| Formula | Space group | Method | Result |
|---|---|---|---|
| NaLiAg₂HfS₄ | P-42m | rev-vdW-DF2 | atomic volume 25.0 Å³/atom |
| FrLaS₂ | P6₃/mmc | DFT (PBEsol) | formation energy from the elements -1.87 eV atom⁻¹ |